DFT results

Task: estimate the SevenNet-0 (machine-learned potential) result for BaCuZnAl [R3m, rhombohedral].
Answer: c44 12.15 GPa, Poisson's ratio νH in the Hill approximation 0.328, longitudinal acoustic velocity (polycrystalline average) 3.565 km s⁻¹, transverse wave speed cT in a polycrystalline solid 1.802 km s⁻¹ and Debye temperature from elastic constants 207.4 K

Q: What does MACE-MPA-0 (machine-learned potential) give for Ca₂AgAuAs₂ [P6̄m2, hexagonal]?
A: The c44 is 24.18 GPa, the Poisson's ratio νH in the Hill approximation is 0.292, the longitudinal acoustic velocity (polycrystalline average) is 3.742 km s⁻¹, the transverse wave speed cT in a polycrystalline solid is 2.029 km s⁻¹ and the Debye temperature from elastic constants is 238.0 K.

Task: estimate the PET-OMat-S (machine-learned potential) result for Sc₂MnRu₃ [P3̄m1, trigonal].
Answer: c44 71.65 GPa, Poisson's ratio νH in the Hill approximation 0.304, longitudinal acoustic velocity (polycrystalline average) 5.553 km s⁻¹, transverse wave speed cT in a polycrystalline solid 2.946 km s⁻¹ and Debye temperature from elastic constants 394.4 K

Task: estimate the PET-OMat-S (machine-learned potential) result for LaMn₁₂ [I4/mmm, tetragonal].
Answer: c44 47.45 GPa, Poisson's ratio νH in the Hill approximation 0.280, longitudinal acoustic velocity (polycrystalline average) 4.753 km s⁻¹, transverse wave speed cT in a polycrystalline solid 2.626 km s⁻¹ and Debye temperature from elastic constants 372.3 K

Task: estimate the SevenNet-0 (machine-learned potential) result for Be₄CdS₅ [P3m1, trigonal].
Answer: c44 26.02 GPa, Poisson's ratio νH in the Hill approximation 0.300, longitudinal acoustic velocity (polycrystalline average) 6.243 km s⁻¹, transverse wave speed cT in a polycrystalline solid 3.336 km s⁻¹ and Debye temperature from elastic constants 436.9 K

Task: estimate the MACE-MPA-0 (machine-learned potential) result for Ca₄Au₄Si₃Ge [R3, rhombohedral].
Answer: c44 8.84 GPa, Poisson's ratio νH in the Hill approximation 0.428, longitudinal acoustic velocity (polycrystalline average) 3.323 km s⁻¹, transverse wave speed cT in a polycrystalline solid 1.179 km s⁻¹ and Debye temperature from elastic constants 139.5 K

Task: estimate the MACE-MPA-0 (machine-learned potential) result for Ba₂SrRuO₆ [R3̄, rhombohedral].
Answer: c44 22.65 GPa, Poisson's ratio νH in the Hill approximation 0.425, longitudinal acoustic velocity (polycrystalline average) 4.499 km s⁻¹, transverse wave speed cT in a polycrystalline solid 1.628 km s⁻¹ and Debye temperature from elastic constants 217.8 K

Task: estimate the HSE result for BiGaWO₆ [P312, trigonal].
Answer: c44 67.97 GPa, Poisson's ratio νH in the Hill approximation 0.312, longitudinal acoustic velocity (polycrystalline average) 5.441 km s⁻¹, transverse wave speed cT in a polycrystalline solid 2.844 km s⁻¹ and Debye temperature from elastic constants 405.8 K

Task: estimate the Stillinger-Weber (force field) result for Hg₃Zn₅S₆Se₂ [P3m1, trigonal].
Answer: c44 24.14 GPa, Poisson's ratio νH in the Hill approximation 0.346, longitudinal acoustic velocity (polycrystalline average) 4.426 km s⁻¹, transverse wave speed cT in a polycrystalline solid 2.145 km s⁻¹ and Debye temperature from elastic constants 254.6 K

Task: estimate the SevenNet-l3i5 (machine-learned potential) result for Sn₃CuNi₂ [R3̄c, rhombohedral] (in the unit cell of Sn₃CuAg₂).
Answer: c44 18.80 GPa, Poisson's ratio νH in the Hill approximation 0.217, longitudinal acoustic velocity (polycrystalline average) 2.704 km s⁻¹, transverse wave speed cT in a polycrystalline solid 1.626 km s⁻¹ and Debye temperature from elastic constants 189.9 K

Q: What does PET-OMAD-S (machine-learned potential) give for LaCuAuGa₂ [I4̄m2, tetragonal]?
A: The c44 is 9.86 GPa, the Poisson's ratio νH in the Hill approximation is 0.413, the longitudinal acoustic velocity (polycrystalline average) is 3.434 km s⁻¹, the transverse wave speed cT in a polycrystalline solid is 1.324 km s⁻¹ and the Debye temperature from elastic constants is 167.1 K.

Task: estimate the SevenNet-l3i5 (machine-learned potential) result for ZnSnO₃ [R32, rhombohedral].
Answer: c44 44.95 GPa, Poisson's ratio νH in the Hill approximation 0.355, longitudinal acoustic velocity (polycrystalline average) 5.772 km s⁻¹, transverse wave speed cT in a polycrystalline solid 2.738 km s⁻¹ and Debye temperature from elastic constants 401.5 K

Task: estimate the PET-OMAD-S (machine-learned potential) result for WHf₄C₅ [R3m, rhombohedral].
Answer: c44 48.07 GPa, Poisson's ratio νH in the Hill approximation 0.401, longitudinal acoustic velocity (polycrystalline average) 4.528 km s⁻¹, transverse wave speed cT in a polycrystalline solid 1.838 km s⁻¹ and Debye temperature from elastic constants 252.0 K

Q: What does SevenNet-0+D3(BJ) (machine-learned potential) give for ScAl₃S₄F₄ [P3m1, trigonal]?
A: The c44 is 9.03 GPa and the Poisson's ratio νH in the Hill approximation is 0.299.

Task: estimate the PET-OMat-S (machine-learned potential) result for Mg3Cd2BeSe6 [P3m1].
Answer: c44 14.67 GPa, Poisson's ratio νH in the Hill approximation 0.355, longitudinal acoustic velocity (polycrystalline average) 4.036 km s⁻¹, transverse wave speed cT in a polycrystalline solid 1.914 km s⁻¹ and Debye temperature from elastic constants 215.4 K

Task: estimate the SevenNet-0+D3(BJ) (machine-learned potential) result for LiScHf₂O₆ [R3, rhombohedral] (in the unit cell of LiScPb₂O₆).
Answer: c44 69.09 GPa, Poisson's ratio νH in the Hill approximation 0.211, longitudinal acoustic velocity (polycrystalline average) 5.326 km s⁻¹, transverse wave speed cT in a polycrystalline solid 3.223 km s⁻¹ and Debye temperature from elastic constants 455.2 K